Ti5Si3 [P63/mcm], N trapped at a vacancy of Si, N in 4-fold Ti coordination by RPBE on rescaled r2SCAN geometries (remark: not checked against measurements; a site further from the vacancy may bind it more) => binding energy E_b between the vacancy and the N interstitial (zero-point vibrations omitted, positive if binding is favourable) -0.91 eV, N–vacancy binding energy (relative to interstitial N, positive for attraction, with r2SCAN ZPE correction) -0.88 eV
WSi2 [I4/mmm], N trapped at a vacancy of W, N next to 4 Si by r2SCAN (remark: not checked against measurements) => binding energy E_b between the vacancy and the N interstitial (zero-point vibrations omitted, positive if binding is favourable) 2.67 eV, E_b of interstitial N to the vacancy (with ZPE, E_b > 0 for attraction) 2.69 eV